Relaxed structures from a DFT study of interstitial F at the P core of the 90° Shockley partial in InP (F-43m)

They can include metastable forms and reference structures, such as a clean host or a free molecule. Learned potentials proposed many of the starting structures, and made any amorphous part.

The defect in the dipole's cell (FIn288P288, charge -3), relaxed in r2SCAN:
577
Lattice="20.4103 -20.5032 0.021 22.9027 20.5032 -0.0398 0 0 16.707" pbc="T T T"
P 21.221 -17.526 0.031
In 23.612 -16.667 0.026
P 16.278 -14.103 0.03
P 23.507 -14.109 0.013
In 18.69 -13.249 0.026
P 11.417 -10.689 0.036
P 18.671 -10.683 0.014
In 13.836 -9.813 0.013
In 21.084 -9.828 0.007
P 21.13 -7.266 0
In 30.659 -6.496 -0.002
In 8.951 -6.374 0.028
P 8.855 -3.817 0.028
In 3.964 -2.983 0.024
P 39.7 -0.436 -0.013
In 37.224 0.336 0.03
In 1.127 0.422 0.027
In 8.196 0.402 0.043
P 36.871 2.925 0.012
In 39.268 3.826 0.007
In 17.381 3.907 -0.013
P 31.886 6.303 0.027
P 17.444 6.449 -0.005
P 24.602 6.419 -0.016
In 34.295 7.212 0.019
In 19.834 7.296 -0.014
In 27.028 7.262 -0.009
P 19.837 9.845 -0.002
P 27.054 9.827 -0.005
In 15.04 10.656 0.022
In 22.235 10.7 -0.011
In 29.479 10.673 0.013
P 29.442 13.24 -0.003
P 22.179 13.254 -0.007
In 17.353 14.107 0.013
In 24.582 14.107 -0.011
P 24.458 16.661 -0.017
In 19.591 17.521 0.001
P 37.632 -3.856 0.054
In 33.01 -3.095 0.132
P 3.555 -0.444 0.085
In 31.847 3.643 0.056
P 14.987 13.194 0.075
In 14.547 0.596 0.194
P 33.916 -0.83 0.557
In 12.062 0.595 1.467
P 12.752 -3.725 1.934
In 25.429 0.418 1.932
In 12.669 -6.306 2.038
P 29.956 -0.543 2.001
P 22.958 -0.428 2.043
P 11.43 3.038 2.016
In 6.76 3.894 2.04
In 13.791 3.945 2.043
In 9.072 7.285 2.027
P 17.621 -17.515 2.128
In 20.022 -16.661 2.121
P 19.914 -14.101 2.109
P 27.089 -14.063 2.069
In 15.018 -13.286 2.119
In 22.316 -13.249 2.101
P 15.035 -10.696 2.106
P 22.28 -10.691 2.092
P 29.455 -10.681 2.067
In 31.867 -9.881 2.076
In 10.215 -9.779 2.124
In 17.457 -9.83 2.103
In 24.678 -9.828 2.087
P 31.856 -7.353 2.072
P 17.513 -7.261 2.103
P 24.704 -7.277 2.079
P 10.231 -7.186 2.113
In 19.939 -6.405 2.09
In 27.105 -6.43 2.07
P 27.181 -3.883 2.05
P 5.226 -3.819 2.124
P 20.094 -3.845 2.09
In 29.581 -3.062 2.058
In 22.522 -2.964 2.064
In 15.277 -2.931 2.058
In 36.476 -2.883 2.146
P 15.908 -0.445 2.113
In 32.369 0.324 2.136
In 4.798 0.428 2.149
In 18.279 0.426 2.096
In 40.866 0.43 2.077
P 4.399 2.975 2.088
P 18.507 2.984 2.073
P 25.69 2.981 2.052
In 35.573 3.643 2.128
In 28.137 3.834 2.064
In 20.901 3.859 2.069
P 35.514 6.279 2.091
P 21.005 6.417 2.075
P 28.242 6.404 2.08
P 13.845 6.477 2.074
In 30.701 7.204 2.109
In 16.248 7.278 2.082
In 23.41 7.282 2.074
P 16.244 9.819 2.101
P 23.436 9.842 2.08
P 30.708 9.802 2.099
In 18.629 10.692 2.085
In 25.847 10.7 2.081
P 18.571 13.239 2.088
P 25.81 13.262 2.082
In 20.959 14.101 2.081
In 28.227 14.123 2.087
P 20.832 16.649 2.074
In 23.215 17.512 2.069
P 22.876 20.06 2.069
In 34.223 -6.438 2.204
In 7.648 -2.919 2.154
P 36.104 -0.389 2.171
P 33.063 2.84 2.2
P 34.142 -3.919 2.294
P 7.253 -0.379 2.263
P 12.324 -0.424 3.856
In 28.838 0.416 4.035
P 30.649 -4.063 4.126
In 26.088 -2.981 4.143
In 11.643 -2.888 4.093
P 26.434 -0.438 4.113
In 37.431 0.432 4.102
P 14.926 2.972 4.115
In 10.272 3.941 4.115
In 24.5 3.852 4.138
P 10.264 6.481 4.117
P 21.233 -17.52 4.209
In 23.629 -16.664 4.2
P 16.297 -14.084 4.203
P 23.513 -14.108 4.189
In 25.906 -13.251 4.175
In 18.707 -13.238 4.196
P 11.418 -10.696 4.204
P 18.682 -10.678 4.187
P 25.858 -10.7 4.171
In 28.256 -9.866 4.158
In 13.828 -9.781 4.182
In 21.093 -9.826 4.18
P 21.137 -7.269 4.174
P 28.251 -7.329 4.157
P 13.857 -7.191 4.159
In 30.667 -6.574 4.16
In 16.305 -6.37 4.186
In 23.542 -6.397 4.165
In 9.03 -6.245 4.203
P 37.701 -3.865 4.187
P 16.426 -3.805 4.189
P 23.676 -3.844 4.156
P 9.068 -3.636 4.21
In 3.938 -2.992 4.202
In 18.894 -2.965 4.17
P 3.559 -0.447 4.194
P 19.358 -0.434 4.224
P 39.851 -0.436 4.232
In 1.15 0.43 4.182
In 14.719 0.399 4.189
In 21.793 0.437 4.151
P 29.357 2.942 4.153
P 22.078 2.99 4.154
P 36.91 2.978 4.225
P 7.883 3.104 4.151
In 17.314 3.837 4.152
In 39.305 3.857 4.181
P 31.888 6.301 4.224
P 17.41 6.395 4.168
P 24.616 6.419 4.155
In 34.312 7.206 4.169
In 12.661 7.298 4.16
In 19.804 7.264 4.161
In 27.038 7.287 4.157
P 12.648 9.833 4.161
P 19.823 9.819 4.167
P 27.077 9.857 4.167
In 15.051 10.65 4.192
In 22.22 10.686 4.167
In 29.507 10.721 4.173
P 15.026 13.182 4.231
P 22.169 13.241 4.17
P 29.509 13.308 4.168
In 17.389 14.1 4.183
In 24.57 14.097 4.168
P 24.439 16.651 4.163
In 19.657 17.522 4.181
In 31.889 3.687 4.285
In 32.935 -3.05 4.386
In 8.37 0.586 4.391
P 32.26 -0.573 4.989
In 10.855 0.588 5.655
P 30.216 -0.637 5.913
In 27.118 -6.439 6.247
P 27.201 -3.891 6.238
P 20.094 -3.848 6.249
In 29.606 -3.117 6.2
In 22.519 -2.974 6.243
P 36.238 -0.459 6.183
P 22.932 -0.435 6.246
In 25.34 0.46 6.214
P 11.438 3.037 6.178
P 18.481 2.979 6.245
P 25.689 3.006 6.234
In 20.887 3.847 6.236
In 13.827 3.861 6.217
In 28.142 3.851 6.212
P 13.841 6.416 6.229
P 20.998 6.409 6.247
P 28.234 6.416 6.248
In 9.074 7.283 6.217
In 23.405 7.27 6.239
In 28.216 14.101 6.249
P 17.635 -17.506 6.317
In 20.038 -16.652 6.305
P 19.918 -14.092 6.289
P 27.091 -14.065 6.277
In 15.069 -13.229 6.287
In 22.322 -13.245 6.279
P 15.051 -10.656 6.27
P 22.285 -10.685 6.271
P 29.458 -10.675 6.251
In 31.863 -9.859 6.273
In 10.217 -9.78 6.287
In 17.475 -9.817 6.273
In 24.683 -9.822 6.256
P 17.525 -7.255 6.261
P 24.711 -7.27 6.254
P 31.856 -7.325 6.274
P 10.229 -7.187 6.288
In 34.246 -6.478 6.332
In 19.948 -6.403 6.26
In 12.667 -6.307 6.27
P 5.205 -3.848 6.28
P 12.739 -3.721 6.274
In 36.528 -3.005 6.271
In 7.615 -2.926 6.276
In 15.243 -2.914 6.299
P 7.006 -0.436 6.324
In 4.638 0.423 6.318
In 18.118 0.433 6.296
In 40.978 0.454 6.294
P 4.39 2.983 6.276
In 35.666 3.838 6.299
In 6.762 3.888 6.266
P 35.557 6.408 6.277
In 30.68 7.24 6.278
In 16.233 7.26 6.256
P 16.241 9.806 6.276
P 23.431 9.831 6.253
P 30.702 9.825 6.267
In 18.632 10.671 6.257
In 25.843 10.686 6.253
P 18.588 13.218 6.261
P 25.8 13.246 6.254
In 20.973 14.094 6.267
P 20.856 16.644 6.271
In 23.239 17.519 6.266
P 22.979 20.074 6.284
P 34.195 -3.942 6.406
P 15.658 -0.378 6.413
P 33.248 2.912 6.402
In 33.884 0.401 6.708
P 10.584 -0.439 8.03
In 29.127 0.427 8.105
P 26.621 -0.425 8.225
P 25.88 -10.648 8.347
In 28.286 -9.812 8.337
P 28.309 -7.261 8.338
P 13.889 -7.233 8.337
In 23.547 -6.394 8.342
P 30.794 -3.865 8.328
P 16.476 -3.844 8.345
P 23.689 -3.835 8.332
In 18.92 -2.984 8.343
In 26.101 -2.953 8.31
In 11.27 -2.908 8.266
P 19.353 -0.45 8.335
In 21.755 0.448 8.313
In 37.367 0.388 8.262
P 7.94 2.98 8.332
P 22.068 2.997 8.329
P 29.395 2.974 8.278
P 15.004 3.105 8.329
In 10.299 3.894 8.277
In 17.377 3.905 8.337
In 24.492 3.867 8.319
P 10.261 6.441 8.298
P 17.444 6.447 8.342
P 24.598 6.425 8.336
In 12.663 7.254 8.316
In 19.833 7.295 8.338
In 27.025 7.263 8.339
P 12.654 9.792 8.323
P 27.051 9.828 8.346
In 22.237 10.695 8.346
P 29.44 13.243 8.346
In 24.589 14.105 8.349
P 21.243 -17.517 8.396
In 23.632 -16.653 8.385
P 16.283 -14.089 8.384
P 23.523 -14.093 8.369
In 18.7 -13.24 8.377
In 25.904 -13.196 8.35
P 11.413 -10.669 8.389
P 18.676 -10.675 8.367
In 13.838 -9.806 8.365
In 21.09 -9.822 8.358
P 21.135 -7.261 8.353
In 8.95 -6.373 8.379
In 16.328 -6.398 8.354
In 30.714 -6.423 8.352
P 37.69 -3.912 8.366
P 8.854 -3.816 8.38
In 3.977 -2.986 8.388
P 39.778 -0.445 8.353
In 1.189 0.436 8.435
In 8.196 0.403 8.397
P 36.893 2.936 8.384
In 31.889 3.761 8.415
In 39.3 3.848 8.365
P 31.884 6.352 8.377
In 34.307 7.244 8.361
P 19.838 9.844 8.35
In 15.045 10.646 8.364
In 29.475 10.677 8.355
P 15.005 13.188 8.408
P 22.187 13.249 8.356
In 17.391 14.05 8.35
P 24.47 16.658 8.353
In 19.639 17.501 8.354
P 3.598 -0.443 8.464
In 14.547 0.593 8.547
In 33.208 -3.074 8.579
P 33.949 -0.61 9.205
In 12.062 0.592 9.819
P 35.977 -0.613 10.172
P 12.751 -3.721 10.288
P 30.002 -0.492 10.279
In 25.374 0.448 10.311
P 27.09 -14.06 10.424
P 22.287 -10.683 10.444
P 29.452 -10.682 10.421
In 31.865 -9.9 10.426
In 24.686 -9.818 10.438
P 31.847 -7.37 10.422
P 24.718 -7.265 10.429
In 19.937 -6.405 10.442
In 27.122 -6.417 10.42
In 12.67 -6.301 10.392
P 27.218 -3.862 10.398
P 20.087 -3.844 10.44
In 22.512 -2.965 10.413
In 29.622 -3.035 10.402
In 15.276 -2.929 10.413
P 22.929 -0.424 10.391
P 4.407 2.976 10.448
P 11.43 3.035 10.368
P 18.503 2.987 10.426
P 25.706 2.996 10.393
In 28.174 3.816 10.398
In 6.766 3.897 10.396
In 13.791 3.941 10.395
In 20.895 3.863 10.422
P 35.504 6.309 10.44
P 21.002 6.421 10.431
P 28.242 6.391 10.42
P 13.846 6.473 10.424
In 9.072 7.282 10.38
In 16.25 7.268 10.432
In 23.407 7.282 10.43
P 16.248 9.809 10.446
P 23.435 9.841 10.438
P 30.703 9.823 10.446
In 18.634 10.68 10.443
In 25.847 10.701 10.434
P 25.813 13.261 10.441
In 20.966 14.094 10.444
In 28.231 14.119 10.444
P 20.836 16.646 10.448
In 23.222 17.512 10.435
P 22.866 20.06 10.441
P 17.642 -17.507 10.482
In 20.044 -16.649 10.48
P 19.918 -14.092 10.464
In 15.023 -13.278 10.473
In 22.321 -13.241 10.454
P 15.032 -10.691 10.46
In 10.214 -9.767 10.481
In 17.457 -9.829 10.457
P 17.511 -7.26 10.455
P 10.23 -7.177 10.467
In 34.229 -6.535 10.549
P 5.233 -3.823 10.486
In 36.51 -3.122 10.475
In 7.654 -2.921 10.512
P 15.907 -0.443 10.468
In 4.822 0.432 10.526
In 18.278 0.429 10.454
In 40.862 0.443 10.462
In 35.543 3.698 10.455
In 30.679 7.237 10.467
P 18.578 13.228 10.455
P 7.271 -0.38 10.625
P 33.022 2.878 10.562
P 34.16 -4.008 10.708
In 32.322 0.394 10.905
P 12.324 -0.422 12.211
In 28.796 0.426 12.323
In 11.646 -2.887 12.449
P 23.509 -14.109 12.543
In 18.691 -13.254 12.549
In 25.902 -13.254 12.529
P 18.673 -10.69 12.539
P 25.851 -10.704 12.524
In 28.25 -9.875 12.514
In 13.83 -9.775 12.539
In 21.085 -9.834 12.532
P 21.132 -7.275 12.524
P 28.239 -7.338 12.511
P 13.858 -7.186 12.513
In 30.657 -6.602 12.515
In 16.307 -6.368 12.54
In 23.537 -6.401 12.513
P 30.626 -4.089 12.47
P 16.427 -3.803 12.543
P 23.666 -3.847 12.499
In 18.894 -2.964 12.525
In 26.075 -2.982 12.479
P 26.408 -0.435 12.453
P 39.577 -0.437 12.468
In 14.72 0.4 12.545
In 21.793 0.438 12.518
In 37.074 0.396 12.489
P 29.346 2.948 12.514
P 14.926 2.973 12.469
P 22.076 2.991 12.501
P 36.863 2.959 12.52
P 7.885 3.1 12.506
In 17.314 3.838 12.508
In 39.287 3.827 12.516
In 10.274 3.934 12.469
In 24.499 3.851 12.487
P 17.409 6.396 12.524
P 24.617 6.418 12.506
P 10.263 6.474 12.469
In 34.31 7.225 12.535
In 12.66 7.285 12.513
In 19.803 7.265 12.521
In 27.038 7.287 12.503
P 12.645 9.818 12.512
P 19.82 9.821 12.533
P 27.078 9.857 12.515
In 15.056 10.611 12.544
In 22.22 10.685 12.527
In 29.506 10.724 12.533
P 22.167 13.241 12.534
P 29.512 13.308 12.525
In 24.57 14.095 12.527
P 24.438 16.649 12.527
In 19.615 17.526 12.525
P 21.238 -17.521 12.567
In 23.633 -16.664 12.558
P 16.276 -14.109 12.555
P 11.418 -10.682 12.559
In 9.032 -6.245 12.562
P 37.672 -3.881 12.597
P 9.072 -3.637 12.569
In 3.939 -2.994 12.561
P 3.552 -0.449 12.552
P 19.358 -0.433 12.58
In 1.14 0.428 12.551
In 31.855 3.782 12.644
P 31.871 6.365 12.577
P 15.028 13.137 12.586
In 17.381 14.075 12.55
In 32.919 -3.134 12.786
In 8.38 0.585 12.753
P 32.188 -0.651 13.321
In 10.861 0.588 14.016
P 30.126 -0.689 14.185
In 29.533 -3.168 14.536
P 11.442 3.038 14.534
In 20.012 -16.671 14.649
P 19.9 -14.109 14.641
P 27.084 -14.074 14.63
In 22.305 -13.258 14.632
In 15.067 -13.231 14.646
P 15.052 -10.658 14.623
P 22.269 -10.699 14.624
P 29.445 -10.695 14.604
In 31.852 -9.888 14.625
In 17.475 -9.819 14.627
In 24.667 -9.837 14.609
P 31.833 -7.361 14.627
P 17.525 -7.257 14.614
P 24.688 -7.286 14.605
P 10.232 -7.188 14.645
In 27.091 -6.458 14.601
In 19.948 -6.405 14.613
In 12.67 -6.306 14.627
P 5.207 -3.851 14.636
P 20.097 -3.85 14.601
P 27.135 -3.911 14.582
P 12.742 -3.72 14.63
In 22.523 -2.975 14.599
In 7.616 -2.927 14.632
P 36.024 -0.459 14.591
P 22.95 -0.439 14.6
In 25.378 0.434 14.619
In 40.796 0.421 14.578
P 4.389 2.977 14.631
P 18.483 2.98 14.6
P 25.665 2.993 14.581
In 20.892 3.844 14.592
In 35.651 3.83 14.643
In 6.761 3.881 14.62
In 13.83 3.862 14.574
In 28.093 3.874 14.559
P 13.841 6.416 14.586
P 21 6.406 14.603
P 28.23 6.434 14.594
P 35.56 6.404 14.624
In 9.068 7.268 14.569
In 16.234 7.259 14.616
In 23.409 7.266 14.596
P 16.239 9.803 14.642
P 23.433 9.827 14.608
P 30.702 9.831 14.627
In 18.624 10.683 14.621
In 25.846 10.681 14.608
P 18.569 13.232 14.641
P 25.802 13.241 14.609
In 20.954 14.109 14.619
In 28.218 14.098 14.606
P 20.819 16.662 14.619
In 23.207 17.525 14.611
P 22.849 20.074 14.587
P 17.602 -17.52 14.652
In 10.219 -9.781 14.652
In 34.23 -6.541 14.683
In 36.45 -2.972 14.671
In 15.247 -2.913 14.655
P 7.005 -0.438 14.679
In 4.637 0.419 14.671
In 18.122 0.433 14.655
P 33.235 2.99 14.689
In 30.682 7.248 14.674
P 34.164 -4.03 14.769
P 15.66 -0.376 14.769
In 33.527 0.47 15.173
P 10.584 -0.44 16.388
In 29.408 0.503 16.467
In 11.271 -2.91 16.622
P 26.719 -0.432 16.585
F 31.592 1.115 16.572
P 29.304 3.057 16.637
In 10.299 3.894 16.632
In 25.888 -13.218 16.703
P 25.854 -10.674 16.7
In 28.259 -9.85 16.69
P 28.257 -7.312 16.691
P 13.891 -7.238 16.69
In 16.329 -6.4 16.708
In 23.54 -6.397 16.698
P 30.649 -3.968 16.664
P 16.481 -3.845 16.699
P 23.686 -3.84 16.687
In 18.927 -2.986 16.698
In 26.09 -2.919 16.672
P 19.364 -0.453 16.69
In 21.774 0.436 16.672
P 7.941 2.978 16.686
P 22.069 2.989 16.684
P 15.007 3.107 16.686
In 24.493 3.86 16.679
P 10.26 6.439 16.652
In 12.661 7.255 16.673
P 12.651 9.792 16.681
